Compound  Symmetry  Method  Result
CrRhPd6  No. 123  r2SCAN  site-resolved magnetic moment (Cr) 3.42 μ_B; site-resolved magnetic moment (Rh) -1.08 μ_B
Pb2CrF7  No. 14  r2SCAN+U  site-resolved magnetic moment (Cr) 2.39 μ_B
Na2AgGdBr6  No. 5  r2SCAN+rVV10  site-resolved magnetic moment (Gd) 6.97 μ_B
Y5GaAl2  No. 140  r2SCAN  site-resolved magnetic moment (Ga) 0.04 μ_B